{"compound": "Rh2Pt2Ni3Al7", "space_group": "P4/mmm", "method": "r²SCAN", "energy of formation [eV per atom]": -0.90}
{"compound": "WMoO4", "space_group": "Amm2", "method": "TM", "hole mass (harmonic mean over directions) [m_e]": 0.480}
{"compound": "orthorhombic PbZn3Se3Te", "space_group": "No. 25", "method": "GGA-PBEsol", "volume [Å³ per atom]": 27.3}
{"compound": "Ca3BiClBr2", "space_group": "P4/mmm", "method": "GGA-PBEsol", "bulk modulus [GPa]": 32}
{"compound": "tetragonal VPt4Ge3", "space_group": "No. 139", "method": "GGA-PBEsol", "energy of formation [eV per atom]": -0.23}
{"compound": "Ni", "space_group": "Fm-3m", "method": "PET-OMat-S (machine-learned potential)", "shear modulus (Hill average) [GPa]": 93.11, "Young's modulus (Hill average) [GPa]": 242.8, "elastic constant C11 [GPa]": 283.6, "elastic constant C12 [GPa]": 168.2, "elastic constant C44 [GPa]": 128.3, "Poisson's ratio (Hill average)": 0.304, "lab value": "shear modulus 77 GPa (approximate), Young's modulus 207 GPa (fcc, average), C11 246.5 GPa (cubic, single crystal, 298 K), C12 153 GPa (298 K), C44 125 GPa (fcc), Poisson's ratio 0.3 (fcc)"}
{"compound": "ZnGa2AsPO7", "space_group": "R3", "method": "HSE06", "energy of formation [eV per atom]": -1.61}
{"compound": "trigonal NbMn3Ga2C2", "space_group": "No. 156", "system": "AFM stacking of FM (11-20) layers", "method": "GGA-PBEsol", "density [g/cm³]": 7.528, "mean distance to the nearest neighbour [Å]": 2.129}
{"compound": "Ni3In2Se2", "space_group": "R-3m", "system": "+0.5% uniaxial strain along [1-100]", "method": "LDA", "density of states within about 0.2 eV of the Fermi level [states/eV per atom]": 0.554}
{"compound": "monoclinic Ca2WSeO8", "space_group": "No. 13", "system": "+0.75% axial strain in the [100] direction", "method": "HSE06", "calculated band gap [eV]": 5.85}
{"compound": "trigonal BaVSbO6", "space_group": "No. 149", "method": "GGA-PBEsol", "energy of formation [eV per atom]": -2.21}
{"compound": "monoclinic KH2PO3S", "space_group": "No. 8", "system": "+1% (001) biaxial strain", "method": "vdW-DF", "remark": "doubtful", "hole mass (harmonic mean over directions) [m_e]": 8.146}
{"compound": "tetragonal Ti2Co3Ni2Al3", "space_group": "No. 99", "method": "WC", "density of states within about 0.2 eV of the Fermi level [states/eV per atom]": 0.793, "largest spin moment on one atom [μB]": 0.000}
{"compound": "Ti2W2Co2NiPt", "space_group": "Cmmm", "system": "-1% biaxial strain in the (001) plane", "method": "mBEEF", "density of states within about 0.2 eV of the Fermi level [states/eV per atom]": 0.879}
{"compound": "La2ScFeO6", "space_group": "P-6m2", "method": "HSE06", "volume [Å³ per atom]": 18.0}
{"compound": "trigonal H2Mg2O3", "space_group": "No. 164", "method": "rev-vdW-DF2", "density [g/cm³]": 2.731, "mean distance to the nearest neighbour [Å]": 1.452, "lattice constant a [Å]": 3.070, "lattice constant c [Å]": 7.347, "mean distance from the Mg site to its 6 nearest neighbours [Å]": 2.106}